DFT results

When Al2Te3 in Cc is calculated with r2SCAN+rVV10, the Pugh's ductility index (B/G) is 1.57, the longitudinal wave speed c_L is 3.52 km/s, the transverse speed of sound is 2.06 km/s, the average speed of sound is 2.29 km/s, the Debye temperature is 215 K and the minimal lattice thermal conductivity (k_min) is 0.42 W/m-K. We ran r2SCAN on triclinic Ta8Nb2Al intermetallic in P-1, #2 (remark: metallic, and in good metals electrons carry most of the heat) and found that its Pugh's ductility index (B/G) is 3.64, its longitudinal wave speed c_L is 4.27 km/s, its transverse speed of sound is 1.92 km/s, its average speed of sound is 2.16 km/s, its Debye temperature is 246 K and its minimal lattice thermal conductivity (k_min) is 0.66 W/m-K. We ran r2SCAN+rVV10 on C22H20F4I2N4O2 in P-1 and found that its Pugh's ductility index (B/G) is 1.98, its longitudinal wave speed c_L is 3.21 km/s, its transverse speed of sound is 1.76 km/s, its average speed of sound is 1.97 km/s, its Debye temperature is 269 K and its minimal lattice thermal conductivity (k_min) is 0.79 W/m-K. When monoclinic hafnium manganese silicide Hf2Mn3Si in C2/m, #12 is calculated with r2SCAN (remark: metallic, and in good metals electrons carry most of the heat), the Pugh's ductility index (B/G) is 1.06, the longitudinal wave speed c_L is 4.97 km/s, the transverse speed of sound is 3.22 km/s, the average speed of sound is 3.53 km/s, the Debye temperature is 425 K and the minimal lattice thermal conductivity (k_min) is 1.0 W/m-K.